vdW-DF2 gives the (010) surface of TaIr5 [Cmmm] (11.6 Å film) a density of states within about 0.2 eV of the Fermi level of 1.038 states/eV per atom. HISS gives the (101) Ga$_{4}$CuY$_{5}$ surface [P4/mmm] (slab thickness = 13.7 Å) a density of states within about 0.2 eV of the Fermi level of 0.466 states/eV per atom. WC predicts that a titanium-for-indium substitution in D022 InPd$_{3}$ (1 out of 8) has a density of states within about 0.4 eV of the Fermi level of 0.553 states/eV per atom. DFT (r2SCAN) predicts that NbTi$_{5}$C$_{2}$ [Pm] has a density of 5.010 g/cm³, a mean distance to the nearest neighbour of 2.096 Å, a lattice constant a of 3.107 Å, a lattice constant b of 4.170 Å, a lattice constant c of 9.119 Å and a β of the conventional cell of 92.32 °. HSE12 predicts that MnCo4 [I4/m] has a density of states within about 0.2 eV of the Fermi level of 0.290 states/eV per atom, a spin polarisation near the Fermi level of -32.67 % and a largest spin moment on one atom of 3.959 μB. rMS-RPBEl gives a germanium-for-aluminum substitution in AlAg [Fd$\bar{3}$m] (1 out of 16) a density of states within about 0.4 eV of the Fermi level of 0.335 states/eV per atom. SevenNet-l3i5 (machine-learned potential) gives the (101) InTlF$_{3}$ surface [I4/mmm] (slab thickness = 12.7 Å) a surface energy of 0.3 J/m². MS0 gives the (11$\bar{2}$0) SnSc$_{2}$N surface [P6$_{3}$/mmc] (slab thickness = 8.2 Å) (remark: doubtful: it includes the strain energy of another functional's geometry) a surface energy of 1.5 J/m². MS-B86bl predicts that HfN [P63/mmc] has a density of states within about 0.2 eV of the Fermi level of 0.256 states/eV per atom. mBEEF predicts that a neutral O interstitial in In6GaPAs6 [R3m] (42-atom cell) has a computed gap between filled and empty levels of 0.030 eV. LAK predicts that SnCuAu [P4/nmm] (remark: doubtful) has a density of states within about 0.4 eV of the Fermi level of 0.311 states/eV per atom. DFT (r2SCAN) gives a manganese-for-magnesium substitution in ilmenite-type magnesium metagermanate [R$\bar{3}$] (1 out of 8) a net spin moment of the cell of 5 μB and a largest spin moment on one atom of 4.275 μB. PET-OMAD-S (machine-learned potential) predicts that a neutral calcium self-interstitial in GaNi$_{2}$Ca$_{2}$C [Immm] (24-atom cell, μ$_{i}$ = μ$_{i}$(pure element)) has a formation energy of 1.9 eV. DFT (PBEsol) gives ZnNiIrSr [R3m] a density of states within about 0.4 eV of the Fermi level of 0.668 states/eV per atom. v2-sregTM predicts that a hafnium-for-zirconium substitution in L12 Rh$_{3}$Zr (1 out of 8) has a density of states within about 0.4 eV of the Fermi level of 0.880 states/eV per atom. rev-vdW-DF2 predicts that the (100) IrTi$_{4}$Zr surface [C2/m] (slab thickness = 12.1 Å) (remark: doubtful: it includes the strain energy of another functional's geometry) has a surface energy of 2.5 J/m².